Q: What does optB88-vdW//rev-vdW-DF2 give for the ligand-loss step Al(N(CH3)2)Br_ads → AlBr_ads + N(CH3)2_ads on the Al/Sc-terminated Al3Sc(111) slab (remark: this method puts whole depositions too far uphill)?
A: The reaction energy E_rxn, non-interacting separate adsorbates is 0.40 eV.